MnSb4Se7 (C2/m), ferromagnetic alignment | sX-LDA | magnetic moment 0.42 μB/atom
In5N3As2 (I4/mmm) | MS-B86bl | DOS near E_F (about ±0.2 eV) 0.397 states/eV per atom
Cu2CdGeTe4 (I-42m), +1% uniaxial strain along [001] | B1WC | theoretical E_g 0.65 eV
LiAg2 (Fd-3m) | r2SCAN | lowest zone-centre optic mode frequency (negative when imaginary) 29.87 1/cm